Simulation summary

NiPt2CoFe6 (110) (space group P4mm, no. 99), 3.8-Å-thick slab by HSEsol => theoretical bandgap energy 0.00 eV
KCs2I3 (space group P-3m1, no. 164) by r2SCAN+SOC => theoretical bandgap energy 4.11 eV